MoSi2 (molybdenum disilicide) [I4/mmm], cleavage through a sheet of Fe on Mo sites in the (001) plane, C11b structure, 2.44 Fe per nm² or 1 per 4 primitive cells of the plane, neutral cell, cut between atomic planes 1.33 Å apart, with Si outermost on both sides; r2SCAN meta-GGA; traction (at a rigid opening of 2.2 Å) 4.87 GPa
low-cristobalite SiO2(101) (single-silanol coverage: 4.9 nm⁻²), band of the O-H stretch of hydrogen-bonded OH bonded to Si (one mode per cell) at the reacting site after the step O-H* + MoCl5 → O-MoCl4* + HCl, 1.6 nm² cell; rev-vdW-DF2 (remark: not checked against measurements; the product may have lower forms); infrared intensity (per cell, field normal to the surface) 67 km/mol
H:Si0.5Ge0.5(100)-(2×1) with both atoms of every dimer singly H-terminated, surface Si atom (bonded to H, Si and Ge, and to C of the adsorbate; level with the adsorbate-free surface's top heavy atom) beside intact adsorbed CH2, coverage 0.82 per nm²; r2SCAN on r2SCAN+rVV10 geometries (remark: one random arrangement of the alloy; partly dissociated, with a bond stretched by over 18%; at best metastable, as a reacted form is lower; a bond of the surface opens); Bader charge of Si (ground state) 1.45 e; Bader charge of Si (with the core hole, counting its charge) 0.27 e
homogeneous gas reaction WO2Cl2 + GeH2 → WO2(GeH2Cl)Cl (bond insertion); transition-state theory with Eckart tunneling on PBE0-D3(BJ)//ωB97X-D3(BJ) (remark: the same calculation in ωB97M-V missed its lab check on rates; in ωB97M-V at 300 °C it's limited by collisions, so only an upper bound; overstated, as the saddle lies below the reactants; may be far slower at low pressure); log10 of the rate constant in cm³ molecule⁻¹ s⁻¹ (100 °C, high-pressure limit) -9.5; log10 of the rate constant in cm³ molecule⁻¹ s⁻¹ (200 °C, high-pressure limit) -9.5; log10 of the rate constant in cm³ molecule⁻¹ s⁻¹ (300 °C, high-pressure limit) -9.4; log10 of the rate constant in cm³ molecule⁻¹ s⁻¹ (400 °C, high-pressure limit) -9.4
bare (110) face of GaAs with +3.0% strain parallel to the surface, reaction AsH3(g) → AsH2* + H* (dissociative adsorption; AsH2 goes to the Ga atom and H to the As atom) at two bonded surface atoms (bare Ga and bare As), 1.44 nm² cell; ωB97M-V//r2SCAN+rVV10 (remark: r2SCAN+rVV10 missed its lab check on barriers); activation barrier (from the adsorbed state) 1.42 eV; transition-state energy (relative to the separated reactants) 0.76 eV; reverse barrier 1.58 eV
bare (10-10)-oriented AlN surface, ordered monolayer of the thiol C11H22S (R-SH → RS* + H*, R = undec-10-enyl, H* on a surface anion), 3.24 molecules per nm², 1 per cell; r2SCAN+rVV10 on rev-vdW-DF2 geometries (remark: not checked against measurements); reaction energy per molecule (from the uncoated surface and the gas, negative if favourable) -3.99 eV
the reactant complex of the gas-phase protolysis Ta(CH3)3(NH2)Cl + NH3 → Ta(CH3)3(NH2)2 + HCl, singlet; r2SCAN-D4//ωB97X-D3(BJ) (remark: not checked against measurements); enthalpy at 298 K relative to the separated reactants -43.1 kJ/mol
O-vacancy defect in a-Al-Sn-Zn-O of metal composition Al:Sn:Zn = 1:2:4 (atomic), mean over sites; HSE06 (relaxed in HSE06) (remark: a learned potential made the glass; not checked against measurements); lowest single-hop barrier (charge +2, the vacancy moves) 0.65 eV